Computed values

Within HSE06 hybrid DFT, Pd8Cd5Au3Bi2 (Cm) (remark: doubtful: it includes the strain energy of another functional's geometry) is found to have a Pd4Au4Bi–Pd4Cd4Bi mixing energy (I4/mmm endmembers as reference) of -41.97 meV/atom.